Computed values

PbGeTeO6 [P312]; N12; electron effective mass: 0.44 mₑ
uranyl dichloride [R-3m]; HSE06+D3(BJ) (remark: doubtful); electron effective mass: 7.36 mₑ
BaPdSeS [P21/m]; DFT (r2SCAN); electron effective mass: 0.57 mₑ
USOCl2 [R3m]; rVV10 (remark: doubtful); electron effective mass: 6.87 mₑ
TiSi2O6 [Cc]; DFT (r2SCAN); electron effective mass: 6.42 mₑ
LiH3Si2O6 [Fdd2]; DFT (r2SCAN); electron effective mass: 0.51 mₑ
CsTiSe2 (cesium titanium selenide) [C2/c]; DFT (r2SCAN) (remark: doubtful); electron effective mass: 1.82 mₑ
CsRbCa2H6 (cesium rubidium calcium hydride) [Fm-3m]; HSEsol; electron effective mass: 0.45 mₑ